Computed values

With r²SCAN, we obtain for Ir$_{2}$Au$_{4}$Be$_{3}$ in #139 a bulk modulus K of 183 GPa.
Calculations on LuCuZnSe$_{3}$ in #160 with r²SCAN yield an ionisation energy of a hydrogen-like donor of 73.2 meV, a donor Bohr radius of 7.4 Å and a static dielectric constant for point-charge screening of 13.1.
With r²SCAN, we obtain for C15 ZrCo2 in Fd-3m a ρ of 8.29 g cm⁻³, an energy above the lowest-energy combination of other phases of 34 meV per atom, a cohesive energy per atom of 5.26 eV/atom and a DOS(E$_{F}$) of 0.63 per eV per atom. Experimentally, ZrCo2 (Fd-3m) has a density of 8.46 g/cm³.
With r²SCAN, we obtain for Na2W2O7 in P21/c a magnetization M of 0.00 Bohr magnetons per atom.
Calculations on Cs$_{3}$CaSn$_{2}$Br$_{9}$(100) in #46 with r2SCAN+rVV10 yield a specific surface energy of 0.18 J/m².
Calculations on RbFe(SeO$_{3}$)$_{2}$ in #148 with r2SCAN+U+rVV10 yield a mean atomic volume of 15.4 A^3/atom.
Calculations on In$_{3}$Ga$_{4}$O$_{9}$(AsO$_{4}$) in #148 with r2SCAN+rVV10 yield a mean atomic volume of 11.4 A^3/atom.
With GGA-PBEsol, we obtain for Co3Ge in P-6m2 a magnetization M of 0.00 Bohr magnetons per atom.